compound	system	functional	remark	Al 2p3/2 chemical shift referenced to the substrate's own Al 2p3/2 line [eV]	initial-state part of BE(Al 2p3/2) − BE(substrate Al 2p3/2) [eV]	screening component of the substrate-referenced aluminum 2p3/2 binding-energy shift [eV]
clean (0001)-oriented α-Al2O3 surface	surface Al atom (bonded to 3 O, and to Cl of the adsorbate; 0.4 Å above the adsorbate-free surface's top heavy atom; one of 3 alike) beside intact adsorbed HfCl4, 0.73 nm⁻² coverage	r²SCAN ΔSCF on r²SCAN+rVV10 geometries	its lab check passed, but had no case like this; at best metastable, as a reacted form is lower	0.42	0.21	0.21